DFT results

According to TASK, IrSbTe(001) surface (P213) (t_film = 6.4 Å) has an IP of 4.7 eV.

According to AM05, a freestanding sheet of TeSe2 has an IP of 5.7 eV.

At the TM level, PbCd2Se3(010) surface (C2/c) (t_film = 6.2 Å) shows an IP of 4.5 eV.

According to rVV10, a freestanding sheet of uranium difluoride dioxide (R-3m) (3 ML) has an IP of 9.0 eV.

According to HSE06, KAuBr3(100) surface (C2/m) (t_film = 16.2 Å) has an IP of 6.2 eV.

At the HSE06 level, a slab model of the (001) surface of Ba4PbAt4 (~11 Å thick, indexed on the ordered crystal's axes, outermost At replaced by Br) shows an IP of 2.9 eV.

At the rMS-RPBEl level, the (001) surface of K2Na2ThO4 (C2/m) (14.2 Å film) shows an IP of 2.4 eV.

According to LDA, GaAl2P3(110) surface (Cmc21) (t_film = 7.6 Å) has an IP of 5.7 eV.